Simulation summary

crystal; space group; case; theory; remark; result
Ta5Au7; C2/m; -; DFT (PBEsol); -; electronic DOS in a window of about ±0.4 eV centered on the Fermi energy 0.694 states/eV per atom
SnHgCu2Se2S2; #42; under biaxial strain of +1.6% in the (001) plane; r2SCAN meta-GGA; -; mean atomic volume 23.2 Å^3/atom
GaZn3Y3La; #166; ordered R-3m structure with 25% unlike-atom pairs; SevenNet-0 (machine-learned potential); -; relative energy vs. the R3m ordering with 50% heteroatomic pairs 1.900 meV per atom
Pb5SnSe5Te; #156; -; HSE06 hybrid DFT; -; theoretical E_g (direct) 0.688 eV
Ir4In3Pb3; P2/m; -; rMS-RPBEl; -; electronic DOS in a window of about ±0.2 eV centered on the Fermi energy 0.408 states/eV per atom
Ni3CoSe4; #215; under biaxial strain of -1% in the (110) plane; mBEEF; -; magnetic moment 0.15 Bohr magnetons per atom
D0a Ni3Mo; -; under biaxial strain of +2.4% in the (001) plane; HSE06 hybrid DFT; -; theoretical energy gap 0.00 eV
Ni3In; P63/mmc; -; PBEsol+DMFT; -; "largest local d moment surviving at long times in the paramagnet 0.182 μB; largest instantaneous d-shell magnetic moment 1.003 μB; quasiparticle mass enhancement factor m*/m_b 1.871"
wurtzite-derived Mg2SbN3; #36; -; rVV10; doubtful: it includes the strain energy of another functional's geometry; formation energy -0.45 eV/atom
ordered Cd0.75Zn0.25S0.5Se0.5; #156; -; HSE06@PBE; -; theoretical energy gap 1.52 eV
HfZrTi2Si8; Pm; +1.6% biaxial strain in the (100) plane; SevenNet-l3i5 (machine-learned potential); -; "strain energy 4.722 meV per atom; mean in-plane stress σ_∥ (positive = tensile) 3.030 GPa"
Sn3HfS7Se; #160; under biaxial strain of -2.4% in the (0001) plane; M06-2X; -; theoretical E_g (direct) 3.961 eV